Calculations on Ba2NdInS5 [Cmc21] with r2SCAN+rVV10 yield an electrons per atom (filled shells, Ba 5p) of 6.0, a band centre from the valence band top (filled shells, Ba 5p) of -11.63 eV, an electrons per atom (filled shells, Nd 5d) of 1.8, an electrons per atom (filled shells, In 5s) of 0.9, a band centre from the valence band top (filled shells, In 5s) of -5.99 eV and an electrons per atom (filled shells, In 5p) of 1.6.